With r2SCAN meta-GGA, we obtain for Ba2PtGe3 in P6/mmm a net magnetization of 0.00 μB/atom.
Calculations on tetragonal AgCuZnSiSe₄ in No. 82 with AMSET without the carriers' screening of phonons (r2SCAN's bands fitted to HSE06's, with spin-orbit coupling) yield a hole mobility at 300 K (AMSET) of 71 cm² V⁻¹ s⁻¹, an AMSET power factor S²σ at optimal hole doping at 300 K of 8.2 μW/(cm K²), a thermoelectric power from AMSET for 10¹⁹ holes/cm³ at 300 K of 258 μV/K, a peak p-type ZT at 300 K with an assumed lattice thermal conductivity of 0.18, an AMSET-calculated p-type mobility at 300 K along the axis with the second-highest mobility of 74 cm² V⁻¹ s⁻¹ and an inverse hole lifetime due to polar phonons in the impurity-free crystal at 300 K of 36.8 per ps.
Calculations on tetragonal PbZrO₄ in No. 88 with HSE06 hybrid DFT yield a theoretical minimum vertical gap between the valence and conduction bands of 2.97 eV and a theoretical band gap in the presence of spin-orbit coupling of 3.00 eV.
Calculations on BaIn4Te7 in Pc with r2SCAN+rVV10 yield an elastic shear modulus of 10 GPa and a Young's modulus of 26 GPa.
Calculations on monoclinic Cd₄SiSe₆ in No. 9 with r2SCAN's bands fitted to HSE06's (with spin-orbit coupling) yield an energy gap E_g of the band structure used, at the HSE06+SOC level of 1.73 eV.
Calculations on tetragonal Ag₃CuIn₄Te₈ in No. 81 with r2SCAN+rVV10 yield a net magnetization of 0.00 μB/atom.
Calculations on monoclinic KTeCl₅ in No. 9 with HSE06 hybrid DFT yield a theoretical bandgap of 3.66 eV.
With r2SCAN meta-GGA, we obtain for hexagonal Ti₂CdN in No. 194 an elastic shear modulus of 92 GPa and a Young's modulus of 227 GPa.
With r2SCAN meta-GGA, we obtain for the (110) surface plane of cubic Mg₅Pd₆Ag₄Si₁₆ in No. 216 a surface energy of 0.84 J/m².
With r2SCAN meta-GGA, we obtain for Ni3Te4 in C2/m a net magnetization of 0.00 μB/atom.
With r2SCAN meta-GGA, we obtain for cubic AcAs in No. 225 a ρ of 7.50 g cm⁻³, an energy above the lowest-energy combination of other phases of -452 meV atom⁻¹ and a cohesive energy per atom of 4.98 eV per atom.
With r2SCAN with independent particles and HSE06's gap, we obtain for tetragonal Ba₂HfTiO₆ in No. 123 (gap: HSE06, wavelength: 193, thickness: 500) a polarization anisotropy of the absorption onset of 0.06 eV, an absorption coefficient at 193 nm of 39.59 per μm, a photovoltaic efficiency limit for an absorber thickness of 500 nm of 0.0 %, an independent-particle electronic dielectric constant of 4.60 and an Abbe value of 24.8.
With r2SCAN meta-GGA, we obtain for tetragonal LaPd₂O₄ in No. 88 (no spin) an enthalpy of formation of -1.76 eV per atom.
Calculations on BiGa2S4 in P4/nnc (temperature: 600, bands: hse06, carriers: electrons, doping: 19) with perturbation theory (r2SCAN) yield a clamped-ion permittivity ε_∞ used for AMSET transport calculations of 6.6.
Calculations on trigonal ScCrTeO₆ in No. 163 with Boltzmann equation in the hybrid HSE06 (remark: without scattering by spins) yield a ratio of maximum to minimum directional lattice thermal conductivity at 300 K from the Boltzmann transport equation with HSE06 of 1.44, a κ_L along the lowest-κ direction at 300 K (HSE06, BTE) of 10.52 W m⁻¹ K⁻¹ and a directionally averaged HSE06 κ_L at 300 K of 13.62 W m⁻¹ K⁻¹.
Calculations on orthorhombic Y₂AuAl in No. 38 with r2SCAN meta-GGA yield a mean atomic volume of 24.3 Å³/atom.
Calculations on monoclinic RbBiSiS₄ in No. 14 with r2SCAN meta-GGA yield a ρ of 3.92 g cm⁻³, an energy above the lowest-energy combination of other phases of -24 meV atom⁻¹ and a cohesive energy per atom of 3.72 eV per atom. Experimentally, RbBiSiS4 (monoclinic) has a density of 4.015 g/cm³ (153 K, X-ray density).
Calculations on Ba3GaN3 in P63/m with HSE06 hybrid DFT yield a theoretical bandgap of 1.17 eV.
Calculations on the (001) surface plane of K2NiF4-type Sr₂CrO₄ with r2SCAN meta-GGA yield a surface energy of 0.70 J/m².
With r2SCAN+U+rVV10, we obtain for cubic BaTiF₆ in No. 225 a bulk modulus B of 46 GPa.
With r2SCAN meta-GGA, we obtain for the (001) surface plane of tetragonal Zr₆Fe₁₆Si₇ in No. 139 a surface energy of 2.05 J/m².
With r2SCAN meta-GGA, we obtain for orthorhombic LiBaScS₃ in No. 63 an enthalpy of formation of -2.15 eV per atom.
With Meep, on r2SCAN, we obtain for monoclinic Tl₂PbZrSe₄ in No. 15 (gap: own, wavelength: 532, pitch: 239, height: 266) a metalens zone efficiency at 532 nm of 10 %.
Calculations on Pr3Nd2Te6 in C2/m with rev-vdW-DF2 yield a ρ of 6.56 g cm⁻³, an energy above the lowest-energy combination of other phases of 0 meV atom⁻¹ and an electronic density of states at the Fermi level N(E_F) of 0.46 per eV per atom.
With r2SCAN+rVV10, we obtain for PuBi2 in Cmcm a second-highest principal plasma energy divided by the highest of 0.88, a solar absorption efficiency of a flat surface of 39 %, a daylight transmittance at a film thickness of 10 nm of 27 %, a −Re(ε)/Im(ε) at a wavelength of 1550 nm of 0.52, a spectral reflectance at 1550 nm of 74 % and a difference in reflectivity between polarization directions at a wavelength of 1550 nm of 21 points.
With Meep, on r2SCAN, we obtain for tetragonal MnNi₆As in No. 123 a wire-grid polarizer extinction ratio at 365 nm of 27.0 dB and a transmittance of the wire-grid polariser at a wavelength of 365 nm of 68 %.
With r2SCAN meta-GGA, we obtain for orthorhombic FeCo₆Al₅ in No. 65 a net magnetization of 0.00 μB/atom.
Calculations on gamma-Mg₂GeO₄ with phonons at Γ and the response to a field (r2SCAN+rVV10) yield a static dielectric constant used in AMSET of 7.9 and an effective PO phonon energy ħω_PO of 83 meV.
With r2SCAN meta-GGA, we obtain for the (131) surface plane of orthorhombic Cs₂Te₅ in No. 63 a surface energy of 0.16 J/m².
With r2SCANh, of the electrons alone, at long wavelengths, we obtain for monoclinic Li₂Ti₆O₁₃ in No. 12 a double refraction of 0.238 and a real part of the refractive index of 2.090.
With HSE06 hybrid DFT, we obtain for rutile MnF2 in P42/mnm (temperature: 300) a proportion of heat-carrying phonon scattering due to 4-phonon interactions at 300 K (Peierls-Boltzmann equation, HSE06 hybrid functional) of 12.8 % and a phonon mean free path at which the normalized cumulative κ_L reaches 0.5 (BTE with HSE06, T = 300 K) of 12.7 nm.
With HSE06 hybrid DFT, we obtain for orthorhombic Sr₃V₂O₈ in No. 64 a maximum phonon frequency ω_max at Γ (HSE06, no NAC) of 887 cm^-1.